TlInCl6 (space group C2); PET-OMat-S+D3(BJ) (machine-learned potential); VRH shear modulus G: 7.41 GPa; Hill-averaged Young's modulus: 18.98 GPa; highest phonon frequency at q = 0 for the cell used in the calculation: 262.1 cm-1; mixing energy relative to InCl₃ and TlCl₃ in the C2/m structure: 0.365 meV/atom; Hill-averaged Poisson ratio: 0.280
CoFe₂ (space group No. 164); PET-OMat-S (machine-learned potential); VRH shear modulus G: 86.94 GPa; Hill-averaged Young's modulus: 223.2 GPa; stiffness matrix element C11: 305.2 GPa; stiffness matrix element C12: 112.5 GPa; stiffness matrix element C13: 99.31 GPa; stiffness matrix element C33: 314.3 GPa
PdNiCo₂Rh₄Sc₈ (space group No. 10); PET-OMat-S (machine-learned potential); VRH shear modulus G: 43.75 GPa; Hill-averaged Young's modulus: 117.0 GPa; highest phonon frequency at q = 0 for the cell used in the calculation: 298.5 cm-1; mixing energy relative to Sc₄Rh₂CoPd and Sc₄Rh₂CoNi in the R-3m structure: 0.120 meV/atom; Hill-averaged Poisson ratio: 0.337; vL (polycrystal): 5.194 km s⁻¹
Pt₇Ti (space group No. 139); MACE-MPA-0 (machine-learned potential); VRH shear modulus G: 82.50 GPa; Hill-averaged Young's modulus: 222.9 GPa; stiffness matrix element C11: 333.8 GPa; stiffness matrix element C12: 215.7 GPa; stiffness matrix element C13: 204.4 GPa; stiffness matrix element C33: 330.3 GPa
Ni₄Pt₃PdFe₄Co₄ (space group No. 12); PET-OMat-S (machine-learned potential); VRH shear modulus G: 90.82 GPa; Hill-averaged Young's modulus: 230.4 GPa; highest phonon frequency at q = 0 for the cell used in the calculation: 270.5 cm-1; mixing energy relative to CoFePdNi and CoFePtNi in the P2/m structure: -0.317 meV/atom; Hill-averaged Poisson ratio: 0.269; vL (polycrystal): 4.993 km s⁻¹
MgBa (space group No. 51); PET-OMat-S (machine-learned potential); VRH shear modulus G: 9.87 GPa; Hill-averaged Young's modulus: 23.69 GPa; Hill-averaged Poisson ratio: 0.200; vL (polycrystal): 2.868 km s⁻¹; polycrystalline transverse sound velocity: 1.756 km s⁻¹; θD from elastic constants: 166.1 K
W₂Ta₂ZrHf₃Si₄ (space group No. 6); MACE-MPA-0 (machine-learned potential); VRH shear modulus G: 107.5 GPa; Hill-averaged Young's modulus: 273.7 GPa; highest phonon frequency at q = 0 for the cell used in the calculation: 379.4 cm-1; mixing energy relative to Hf₂TaWSi₂ and Zr₂TaWSi₂ in the Pmn21 structure: 0.068 meV/atom; Hill-averaged Poisson ratio: 0.274; vL (polycrystal): 5.382 km s⁻¹
ZnPt₅ (space group No. 123); PET-OMat-S (machine-learned potential); VRH shear modulus G: 56.04 GPa; Hill-averaged Young's modulus: 154.9 GPa; stiffness matrix element C11: 326.4 GPa; stiffness matrix element C12: 134.9 GPa; stiffness matrix element C13: 195.5 GPa; stiffness matrix element C33: 258.7 GPa